Formula	Space group	Case	Theory	Remark	Result
monoclinic HfO2	P21/c	Ti on Hf's site next to interstitial H, in its lowest form at each charge	HSE06	the supercell may bias an open shell's anisotropy; not checked against measurements	biaxial strain coefficient of the formation energy, (001) plane, tensile strain positive, charge state q = 0 -4 meV/%; strain coefficient of the formation energy for uniaxial stress along [100], tension positive, charge state q = 0 -12 meV/%
corundum (Al2O3)	-	Co replacing Al (Co_Al), global-minimum configuration found for each charge state	r²SCAN	the supercell may bias an open shell's anisotropy; not checked against measurements	rate of change of the formation energy with equibiaxial tensile strain in (001), charge +1, Fermi level at the top of the valence band 68 meV/%; slope of defect formation energy vs. tensile strain, uniaxial stress along [100], charge +1, Fermi level at the valence band edge 24 meV/%